{"formula": "Hf2PTi2", "sg": "P-3m1", "xc": "HSEsol", "lowest optical phonon at the zone centre (negative if imaginary) [cm⁻¹]": 89.39}
{"formula": "In5P2AsBi2", "sg": "R3m", "case": "on the lattice of In5P2AsSb2", "xc": "DFT (PBEsol)", "lowest optical phonon at the zone centre (negative if imaginary) [cm⁻¹]": 12.76}